Calculated properties

Tl4Nd3TmS8 (space group R-3m) / r2SCAN+rVV10 / valence-band hole effective mass within the ab plane: 0.53 m_e / effective mass of holes in the c direction: 0.22 m_e
Na₄BiIn₃O₈ (space group R3̄m) / r2SCAN / valence-band hole effective mass within the ab plane: 1.8 m_e / effective mass of holes in the c direction: 34 m_e